Crystal  Symmetry  Case  Functional  Calculated band gap [eV]
ordered Mg0.5Zn0.5HfO3  R3  on the lattice of MgZnGe2O6  HSE06@PBE  6.57